{"formula": "ZrTi2N3", "sg": "P-3m1", "case": "C substituting for N (site 2 of 4), 1 in 24", "xc": "HSEsol", "density of states within about 0.4 eV of the Fermi level [states/eV per atom]": 0.303}
{"formula": "tin dichloride (SnCl2)", "sg": "C2/m, monoclinic", "case": "sheet, 1 ML", "xc": "DFT (LDA)", "electron effective mass [m_e]": 0.49}